We ran PET-OMAD-S (machine-learned potential) on ordered Ba0.5Sr0.5HfO3 [P4/mmm] (-1.2% uniaxial strain along [001]) and found that its energy relative to the unstrained cell is 2.047 meV/atom and its uniaxial stress, positive in tension is -3.964 GPa.
When AuHO [Aem2] (-1.6% biaxial strain in the (100) plane) is calculated with CHGNet 0.3.0+D3(BJ) (machine-learned potential), the energy relative to the unstrained cell is 1.771 meV/atom and the mean in-plane stress, positive in tension is -1.422 GPa.
We ran SevenNet-0 (machine-learned potential) on half-Heusler MnPtSn [F-43m] (-1% biaxial strain in the (111) plane) and found that its energy relative to the unstrained cell is 1.301 meV/atom and its mean in-plane stress, positive in tension is -1.027 GPa.
When ordered Al0.5Ga1.5O3 [Cm] (-0.75% biaxial strain in the (001) plane) is calculated with PBEsol, the energy relative to the unstrained cell is 1.330 meV/atom and the mean in-plane stress, positive in tension is -2.463 GPa.
We ran PBE on Y2InN3 [P-3m1] (+2% uniaxial strain along [0001], other dimensions held) and found that its energy relative to the unstrained cell is 5.062 meV/atom and its uniaxial stress, positive in tension is 5.955 GPa.
When W6ZnSiSe6 [P-6] (+2.25% uniaxial strain along [0001], other dimensions held) is calculated with PET-MAD-S 1.6 (machine-learned potential), the energy relative to the unstrained cell is 7.208 meV/atom and the uniaxial stress, positive in tension is 5.179 GPa.
We ran EAM (force field) on CuCoPtNi [Pmmm] (-1.5% biaxial strain in the (100) plane) and found that its energy relative to the unstrained cell is 2.870 meV/atom and its mean in-plane stress, positive in tension is -2.736 GPa.
When SnSi5 [P3m1] (+2.4% biaxial strain in the (0001) plane) is calculated with r2SCAN, the energy relative to the unstrained cell is 14.66 meV/atom and the mean in-plane stress, positive in tension is 4.236 GPa.
When Al3ScN4 [P-43m] (-1.6% uniaxial strain along [110]) is calculated with PET-MAD-S 1.6+D3(BJ) (machine-learned potential), the energy relative to the unstrained cell is 2.402 meV/atom and the uniaxial stress, positive in tension is -4.263 GPa.
We ran revPBE+D3(BJ) on Zn3SSeTe [Cm] (-2.4% uniaxial strain along [010], other dimensions held) and found that its energy relative to the unstrained cell is 4.317 meV/atom and its uniaxial stress, positive in tension is -2.537 GPa.
We ran rigid-ion Morse (force field) on MgZn5O6 [P31m] (+2% biaxial strain in the (10-10) plane, other dimensions held) and found that its energy relative to the unstrained cell is 8.484 meV/atom and its mean in-plane stress, positive in tension is 5.571 GPa.
When CaCu5-type NdPt5 (-1% uniaxial strain along [0001]) is calculated with SevenNet-l3i5 (machine-learned potential), the energy relative to the unstrained cell is 1.439 meV/atom and the uniaxial stress, positive in tension is -2.443 GPa.